Computed values

[r2SCAN+rVV10 shifted to the HSE06 gap] C16H16CdO10S (C2, monoclinic): refractive index at long wavelengths = 1.75, electronic permittivity = 3.05, refractive index at 589 nm = 1.79, birefringence at long wavelengths = 0.110, birefringence at 589 nm = 0.114, Abbe number = 25
[r2SCAN shifted to the HSE06 gap] lanthanum dititanate (C2/m, monoclinic): refractive index at long wavelengths = 1.91, electronic permittivity = 3.65, refractive index at 589 nm = 1.95, birefringence at long wavelengths = 0.041, birefringence at 589 nm = 0.043, Abbe number = 35
[r2SCAN+rVV10 shifted to the HSE06 gap] LaY3Se6 (P21/m, monoclinic): refractive index at long wavelengths = 2.66, electronic permittivity = 7.05, refractive index at 589 nm = 2.95, birefringence at long wavelengths = 0.023, birefringence at 589 nm = 0.049, onset of direct absorption at 1 per μm = 2.11 eV
[r2SCAN shifted to the HSE06 gap] ErMoO4F (P21/c): refractive index at long wavelengths = 1.96, electronic permittivity = 3.85, refractive index at 589 nm = 2.01, birefringence at long wavelengths = 0.069, birefringence at 589 nm = 0.076, Abbe number = 31
[r2SCAN shifted to the HSE06 gap] CaCrH5 (Pnma, orthorhombic): refractive index at long wavelengths = 2.39, electronic permittivity = 5.69, refractive index at 589 nm = 2.75, birefringence at long wavelengths = 0.028, birefringence at 589 nm = 0.248, onset of direct absorption at 1 per μm = 1.69 eV
[r2SCAN shifted to the HSE06 gap with spin–orbit coupling] PbMg3Br8 (R-3m, rhombohedral): refractive index at long wavelengths = 1.96, electronic permittivity = 3.84, refractive index at 589 nm = 2.02, birefringence at long wavelengths = 0.073, birefringence at 589 nm = 0.085, Abbe number = 20
[r2SCAN+U shifted to the HSE06 gap] Ba2UF8 (I4/mmm, tetragonal): refractive index at long wavelengths = 1.48, electronic permittivity = 2.18, refractive index at 589 nm = 1.48, birefringence at long wavelengths = 0.007, birefringence at 589 nm = 0.007, Abbe number = 78
[r2SCAN shifted to the HSE06 gap with spin–orbit coupling] lead diselenide (Pnnm, orthorhombic): refractive index at long wavelengths = 3.82, electronic permittivity = 14.6, refractive index at 589 nm = 3.11, birefringence at long wavelengths = 1.587, birefringence at 589 nm = 1.232, onset of direct absorption at 1 per μm = 0.55 eV
[r2SCAN shifted to the HSE06 gap] antifluorite dilithium telluride: refractive index at long wavelengths = 2.19, electronic permittivity = 4.79, refractive index at 589 nm = 2.30, Abbe number = 15, onset of direct absorption at 1 per μm = 4.01 eV, calculated onset above band gap = 0.81 eV
[r2SCAN shifted to the HSE06 gap] NaSiBO4 (P63, hexagonal): refractive index at long wavelengths = 1.57, electronic permittivity = 2.46, refractive index at 589 nm = 1.58, birefringence at long wavelengths = 0.006, birefringence at 589 nm = 0.006, Abbe number = 92; vs measured: NaSiBO4 (isometric): refractive index = 1.572 (at 589 nm)
[r2SCAN+rVV10 shifted to the HSE06 gap] C6H11N3O3 (P21): refractive index at long wavelengths = 1.58, electronic permittivity = 2.50, refractive index at 589 nm = 1.60, birefringence at long wavelengths = 0.020, birefringence at 589 nm = 0.021, Abbe number = 53
[r2SCAN shifted to the HSE06 gap] Ca2CeThN4 (P2/m, monoclinic): refractive index at long wavelengths = 2.66, electronic permittivity = 7.07, refractive index at 589 nm = 3.10, birefringence at long wavelengths = 0.227, birefringence at 589 nm = 0.428, onset of direct absorption at 1 per μm = 2.21 eV